crystal	space group	theory	result
CrPd15Sn4	P4/mmm	r2SCAN	Sn 5p PDOS per atom integrated over occupied states 2.4; Sn 5p-band center vs. EF (occupied states) -4.34 eV
La3CoBi	I4/mcm	r²SCAN+rVV10	La 5d PDOS per atom integrated over occupied states 2.2; La 5d-band center vs. EF (occupied states) -2.15 eV; La 4f PDOS per atom integrated over occupied states 0.2; La 4f-band center vs. EF (occupied states) -1.72 eV; Co 3d PDOS per atom integrated over occupied states 7.9; Co 3d-band center vs. EF (occupied states) -2.48 eV
Li2TiF6	P42/mnm	r2SCAN	Ti 3d PDOS per atom integrated over occupied states 1.7; occupied Ti 3d band center relative to the valence band maximum -2.83 eV; F 2p PDOS per atom integrated over occupied states 5.6; occupied F 2p band center relative to the valence band maximum -1.61 eV
AgBiZnO4	Imma	r2SCAN	Zn 3d PDOS per atom integrated over occupied states 9.9; Zn 3d-band center vs. EF (occupied states) -5.06 eV; O 2p PDOS per atom integrated over occupied states 5.0; O 2p-band center vs. EF (occupied states) -3.36 eV
Zr4C3N	Pm-3m	r2SCAN	Zr 4d PDOS per atom integrated over occupied states 2.6; Zr 4d-band center vs. EF (occupied states) -3.74 eV; C 2p PDOS per atom integrated over occupied states 3.3; C 2p-band center vs. EF (occupied states) -3.10 eV; N 2p PDOS per atom integrated over occupied states 4.2; N 2p-band center vs. EF (occupied states) -4.52 eV
La3Si	Cmcm	r2SCAN	La 5d PDOS per atom integrated over occupied states 2.2; La 5d-band center vs. EF (occupied states) -1.29 eV; La 4f PDOS per atom integrated over occupied states 0.1; La 4f-band center vs. EF (occupied states) -1.01 eV; Si 3p PDOS per atom integrated over occupied states 2.9; Si 3p-band center vs. EF (occupied states) -1.85 eV
Ti4Sn2CN	P-3m1	r2SCAN	Ti 3d PDOS per atom integrated over occupied states 2.8; Ti 3d-band center vs. EF (occupied states) -2.63 eV; Sn 5s PDOS per atom integrated over occupied states 1.4; Sn 5s-band center vs. EF (occupied states) -7.91 eV; Sn 5p PDOS per atom integrated over occupied states 2.9; Sn 5p-band center vs. EF (occupied states) -3.69 eV
Lu3TaO7	Pnma	r2SCAN	O 2p PDOS per atom integrated over occupied states 4.9; occupied O 2p band center relative to the valence band maximum -2.41 eV
Sc2ZrIn3	P4/mmm	r2SCAN	Sc 3d PDOS per atom integrated over occupied states 1.9; Sc 3d-band center vs. EF (occupied states) -1.40 eV; Zr 4d PDOS per atom integrated over occupied states 3.1; Zr 4d-band center vs. EF (occupied states) -1.55 eV; In 5s PDOS per atom integrated over occupied states 1.1; In 5s-band center vs. EF (occupied states) -5.99 eV
Tl5AsSe	P21/m	r²SCAN+rVV10	Tl 6s PDOS per atom integrated over occupied states 1.7; Tl 6s-band center vs. EF (occupied states) -5.56 eV; Tl 6p PDOS per atom integrated over occupied states 1.2; As 4s PDOS per atom integrated over occupied states 1.6; As 4s-band center vs. EF (occupied states) -10.28 eV; As 4p PDOS per atom integrated over occupied states 3.6
Hf4ZnAlC2	P-6m2	r2SCAN	Hf 5d PDOS per atom integrated over occupied states 3.0; Hf 5d-band center vs. EF (occupied states) -2.55 eV; Zn 3d PDOS per atom integrated over occupied states 9.9; Zn 3d-band center vs. EF (occupied states) -6.81 eV; Al 3p PDOS per atom integrated over occupied states 2.3; Al 3p-band center vs. EF (occupied states) -2.23 eV
Sc12MgAl3	P4/mmm	r2SCAN	Sc 3d PDOS per atom integrated over occupied states 1.9; Sc 3d-band center vs. EF (occupied states) -1.01 eV; Al 3p PDOS per atom integrated over occupied states 2.8; Al 3p-band center vs. EF (occupied states) -1.81 eV
Cu2FeInS4	I-42m	r2SCAN	Cu 3d PDOS per atom integrated over occupied states 9.7; occupied Cu 3d band center relative to the valence band maximum -1.93 eV; Fe 3d PDOS per atom integrated over occupied states 6.2; occupied Fe 3d band center relative to the valence band maximum -4.21 eV; In 5s PDOS per atom integrated over occupied states 1.0; occupied In 5s band center relative to the valence band maximum -7.23 eV
YScNi2B2C2	P4mm	r2SCAN	C 2p PDOS per atom integrated over occupied states 3.3; C 2p-band center vs. EF (occupied states) -2.95 eV
C6N4S2Cl2	P21/c	r²SCAN+rVV10	C 2p PDOS per atom integrated over occupied states 2.4; occupied C 2p band center relative to the valence band maximum -5.90 eV; N 2p PDOS per atom integrated over occupied states 3.5; occupied N 2p band center relative to the valence band maximum -4.14 eV; S 3p PDOS per atom integrated over occupied states 3.0; occupied S 3p band center relative to the valence band maximum -4.79 eV
Au8In3Ga2	C2/m	r2SCAN	Au 5d PDOS per atom integrated over occupied states 9.6; Au 5d-band center vs. EF (occupied states) -4.70 eV; In 5s PDOS per atom integrated over occupied states 1.3; In 5s-band center vs. EF (occupied states) -5.39 eV; In 5p PDOS per atom integrated over occupied states 2.0; In 5p-band center vs. EF (occupied states) -3.87 eV
Nb3WCr8	P3m1	r2SCAN	Nb 4d PDOS per atom integrated over occupied states 4.2; Nb 4d-band center vs. EF (occupied states) -2.44 eV; W 5d PDOS per atom integrated over occupied states 4.8; W 5d-band center vs. EF (occupied states) -2.63 eV; Cr 3d PDOS per atom integrated over occupied states 5.1; Cr 3d-band center vs. EF (occupied states) -2.14 eV
MgIn3Sn	P21/c	r2SCAN	Sn 5p PDOS per atom integrated over occupied states 2.7; Sn 5p-band center vs. EF (occupied states) -2.87 eV
AgGa4S7	Pmn21	r²SCAN+rVV10	Ag 4d PDOS per atom integrated over occupied states 9.8; occupied Ag 4d band center relative to the valence band maximum -2.90 eV; Ga 4s PDOS per atom integrated over occupied states 1.0; occupied Ga 4s band center relative to the valence band maximum -7.59 eV; Ga 4p PDOS per atom integrated over occupied states 1.7; S 3p PDOS per atom integrated over occupied states 4.6
Cs3CdPu2S6	C2/m	r²SCAN+rVV10	Cs 5p PDOS per atom integrated over occupied states 5.9; Cs 5p-band center vs. EF (occupied states) -9.29 eV; Cd 4d PDOS per atom integrated over occupied states 10; Cd 4d-band center vs. EF (occupied states) -8.54 eV; Pu 6d PDOS per atom integrated over occupied states 2.2; Pu 5f PDOS per atom integrated over occupied states 5.1
GdFeSb3	Pbcm	r2SCAN	Sb 5s PDOS per atom integrated over occupied states 1.7; Sb 5s-band center vs. EF (occupied states) -9.51 eV; Sb 5p PDOS per atom integrated over occupied states 3.5; Sb 5p-band center vs. EF (occupied states) -3.10 eV
Rb2KCdF5	Immm	r2SCAN	F 2p PDOS per atom integrated over occupied states 5.8; occupied F 2p band center relative to the valence band maximum -1.51 eV
MnV2(PO4)3	C2/c	r²SCAN+U	O 2p PDOS per atom integrated over occupied states 5.0; O 2p-band center vs. EF (occupied states) -4.82 eV
CuNiFe4O8	C2/m	r²SCAN+U	O 2p PDOS per atom integrated over occupied states 5.2; occupied O 2p band center relative to the valence band maximum -3.57 eV